Simulation summary

[r2SCAN+rVV10] HfO2 (polar orthorhombic, No. 29) doped with Y on 6.25% of cation sites and H on 3.12% of anion sites, stress-free, one quasi-random Hf30Y2O62H2 cell (remark: not checked against measurements): lattice parameter a = 5.240 angstrom, b-axis length = 5.032 angstrom, c-axis length = 5.065 angstrom